Calculated properties

1. C28H22CuN8O6 [P-1, triclinic]: r2SCAN+rVV10 per-atom electron population of the occupied N(2p) states 3.6, band center ε_2p − E_VBM of occupied N states -4.68 eV, per-atom electron population of the occupied H(1s) states 0.6, band center ε_1s − E_VBM of occupied H states -6.36 eV
2. CeNaCs2F6 [Fm-3m, cubic]: r2SCAN+U per-atom electron population of the occupied F(2p) states 5.6, band center ε_2p − E_VBM of occupied F states -5.27 eV